Calculated properties

At the DFT (r2SCAN) level, neutral $\mathrm{V_{Ta}}$ in HfTa$_2$C$_3$ in P-3m1 (24 atoms per supercell) shows a density of states within about 0.4 eV of the Fermi level of 0.216 states/eV per atom.
At the r2SCAN+D3(BJ) level, W$_2$MoPtTe$_8$ in Pm (remark: doubtful: the cell and its end members may not have kept one structure) shows an energy of mixing from WMoTe4 and WPtTe4 in the P21/m structure of 55.00 meV/atom.
According to SevenNet-l3i5 (machine-learned potential), InGa$_2$As$_3$ in Cm has a formation energy of -0.30 eV per atom.
At the DFT (PBE) level, the (010) face of Ru$_2$PtNi in C2/m (6.7 Å slab) shows a work function of 4.72 eV.
At the DFT (LDA) level, the (11-20) face of CrMoCN in P3m1 (7.0 Å slab) (remark: doubtful: it includes the strain energy of another functional's geometry) shows a surface energy of 3.01 J/m².
According to DFT (PBEsol), neutral $\mathrm{V_{Mg}}$ (site 2 of 2) in Mg$_4$CdZnO$_6$ in P2/m (24-atom cell, chemical potentials of the pure elements) has a formation energy of 7.61 eV.
According to DFT (PBE), the (11-20) face of In$_2$GaAlN$_4$ in P3m1 (5.1 Å slab) has a mean distance to the nearest neighbour of 1.966 Å, a distance between the film's outermost nuclei of 3.800 Å and a shortest distance between two atoms of 1.813 Å.
At the DFT (PBE) level, BaSrTi2O6 in R3m shows a static dielectric constant of 61.9. Measurements on Ba0.5Sr0.5TiO3 (alloy, Pm-3m) find a static permittivity of 1164 (ceramic, 298 K).
At the PET-OMat-S (machine-learned potential) level, AgCrSeTe in R3m shows an elastic constant C44 of 13.43 GPa.
According to PBE0@PBE, Sb substituting for Si (site 1 of 3) in 6H-SiC in P63mc (16.7% Sb) (remark: doubtful) has a calculated widest gap near the Fermi level of 1.845 eV. When undoped SiC (6H, P63mc) is measured, the band gap is 3.02 eV (indirect).
At the WC level, the (010) surface of AuCuSn2 in Pnnm (3.6 Å film) shows a work function of 4.24 eV.
According to PBE+D3(BJ), $\mathrm{Sb_{S}}$ (next to 4 Zn) in MgZnSSe in P3m1 (1 in every 12 substituted) (remark: doubtful: it includes the strain energy of another functional's geometry) has a substitution energy of 3.25 eV.